First-principles data

compound, symmetry, case, method, longitudinal elastic stiffness given to AMSET [GPa]
AuBI₄, No. 112, "temperature: 300, bands: hse06, carriers: holes, doping: 19", strained cells' stresses (r2SCAN+rVV10), 27